crystal, symmetry, system, method, result, experiment
tin disulfide, "Fd-3m, cubic", -, r2SCAN+rVV10, density 4.36 g/cm^3; decomposition energy ΔE_d (compound minus competing phases) -84 meV atom⁻¹; cohesive energy 3.73 eV per atom, "SnS2 (P-3m1): cohesive energy = 3.49 eV per atom (heats of formation); SnS2 (hexagonal, P-3m1): density = 4.5 g/cm³"
Ni3Mn3As4O16, "R32, rhombohedral", (10-11)-oriented surface, r2SCAN+U, γ_surf 0.91 J/m², -
Pd5AuGe, P4/mmm, -, r²SCAN, density 11.96 g/cm^3; decomposition energy ΔE_d (compound minus competing phases) 9 meV atom⁻¹; cohesive energy 4.24 eV per atom; electronic DOS g(E_F) 0.36 per eV per atom, -
TiGeO4, "Cmmm, orthorhombic", (100)-oriented surface, r²SCAN, IP 7.82 eV, -
Sr2Cd(PO4)2, R-3m, -, r²SCAN, cell volume per atom 12.3 Å³ per atom, -
ZrCu2O4, "I41/a, tetragonal", (213)-oriented surface, r2SCAN+U, γ_surf 1.53 J/m², -
Ca3TeSeS, "Imm2, orthorhombic", (010)-oriented surface, r2SCAN+rVV10, IP 4.51 eV, -
AlGaPt, "F-43m, cubic", (110)-oriented surface, r²SCAN, E_vac − E_F 4.61 eV, -
Sc3Hf6Co8, I4/mmm, "neutral Sc vacancy, Sc-rich", r²SCAN, E_f 2.39 eV, -
Al5Cu2PtNi2, "P3m1, trigonal", -, r²SCAN, modulus of rigidity (G) 70 GPa; tensile modulus 180 GPa, -
cubic lanthana, "Ia-3, cubic", -, HSE, magnetization M 0.00 Bohr magnetons per atom, -
Cu3Ir5Sc8Ba2, "I4/mmm, tetragonal", (001)-oriented surface, r²SCAN, E_vac − E_F 2.29 eV, -